Formula & Symmetry & Case & Method & Remark & Result \\
\hline
elementary step CH$_{2}$NH$_{2}$* → CH$_{2}$NH* + H* on the Al-terminated (110) surface of γ-TiAl & - & - & rev-vdW-DF2 & - & breaking N-H bond distance at the TS 1.49 Å; ν‡ (magnitude of the imaginary frequency, fixed slab) 1327 cm-1; net Bader charge of the adsorbate at the transition state -1.59 e; ZPE difference between transition state and initial state -0.24 eV \\
Al–Sc co-doped polar o-phase Hf$_{0.5}$Zr$_{0.5}$O$_{2}$ (Pca2_1) with Al on 3.12% and Sc on 3.12% of cation sites, compensated by vacancies on 1.56% of O sites & - & stress-free, Hf$_{15}$Zr$_{15}$AlScO$_{63}$ SQS supercell, one configuration & HSE06 & - & average clamped static dielectric constant 23.1; static k value along the long a-axis at fixed strain 19.1; κ along b (static, fixed strain) 24.4; static relative permittivity ε$_{r}$ along the polar c-axis at constant strain 25.6 \\
amorphous InGaZnO_x (In/Ga/Zn molar ratio 2/1/2) & - & O atom (bonded to 1 In, 1 Ga and 2 Zn at 1.87 to 2.21 Å), defect-free, melt-quenched sample 2 & r2SCAN & such values missed their lab check; a learned potential made the glass & electric quadrupole coupling constant C_Q of the O-17 nucleus 2.68 MHz; electric field gradient asymmetry parameter 0.85 \\
rutile TiO2 & - & (101) film at 0% biaxial strain, space group P42/mnm, the ideal rutile cell's axes, single domain at 0 K and fixed strain & LDA & the same calculation in r2SCAN+rVV10 missed its lab check; undoped rutile TiO2 comes out much too soft & ΔD/(ε$_{0}$ ΔE) normal to the film between E = ±1 MV/cm 238; out-of-plane ΔP at 1 MV/cm 20.98 μC/cm2; ESD (1 MV/cm, field normal to film) 9.41 J/cm³ \\
Y–Sc co-doped polar o-phase Hf$_{0.5}$Zr$_{0.5}$O$_{2}$ (Pca2_1) with Y on 3.12% and Sc on 3.12% of cation sites, compensated by vacancies on 1.56% of O sites & - & stress-free, Hf$_{15}$Zr$_{15}$YScO$_{63}$ SQS supercell, one configuration & r2SCAN+rVV10 & - & average clamped static dielectric constant 22.6; static k value along the long a-axis at fixed strain 19.8; κ along b (static, fixed strain) 23.9; static relative permittivity ε$_{r}$ along the polar c-axis at constant strain 24.2 \\
gaseous VO & - & name: vanadium monoxide & CCSD(T)//ωB97X-D3(BJ) & not checked against measurements; spin-contaminated & electron affinity (adiabatic) 1.20 eV; anion vertical electron detachment energy (VEDE) 1.20 eV \\
clean TiN(100) & - & octylphosphonic acid adsorbed, 1.78 nm² surface unit cell & RPBE//r2SCAN+rVV10 & not checked against measurements; crowded by its periodic images; the adsorbed molecule has all but reacted & molecular ΔE$_{ads}$ (negative for binding) 0.83 eV \\
dissociative ionization of gas-phase SiH$_{2}$Cl$_{2}$ by electron impact to give SiH$_{2}$Cl⁺ + Cl + 2e⁻ & - & - & B2GP-PLYP-D3(BJ)//ωB97X-D3(BJ) & not checked against measurements & 0 K thermochemical threshold energy 12.47 eV \\
Si$_{2}$Br$_{6}$(s) & - & molecular crystal, space group C2/m, Z = 1 in the primitive cell & rev-vdW-DF2 & - & average Si–Br bond length 2.223 Å; mean Si-Si bond length 2.337 Å; closest intermolecular Br···Si contact 4.17 Å; min. intermol. Br-Br dist. 3.89 Å \\
GaN (wurtzite), Sc content 16.7% of all cation sites, adjacent basal planes filled in turn by Sc & - & Ga$_{40}$Sc$_{8}$N$_{48}$ cell at its equilibrium lattice parameters & r2SCAN+rVV10 & this method missed its lab check & high-frequency dielectric constant perpendicular to the c axis 5.65; optical dielectric constant along the c-axis 5.69 \\
In-Zn-O in the amorphous phase (In:Zn at. ratio 1:2) & - & O atom (bonded to 1 In and 3 Zn; 3.29 Å from the defect) at an O vacancy (charge 0; the missing O was bonded to 3 In and 1 Zn; nearest metals In at 1.2 Å, Zn at 2.1 Å, In at 2.3 Å, In at 3.1 Å and In at 3.2 Å) & HSE06 on r2SCAN geometries & such values missed their lab check; a learned potential made the glass; the structure isn't a minimum in HSE06 & electric quadrupole coupling constant C_Q of the O-17 nucleus 1.23 MHz \\
LiMgPdSn & F-43m & r2SCAN structure & HSE06 & - & G/A (ballistic) across (001) 0.610 ×10¹⁵ S/m²; G/A (ballistic) across (110) 0.613 ×10¹⁵ S/m²; G/A (ballistic) across (111) 0.641 ×10¹⁵ S/m² \\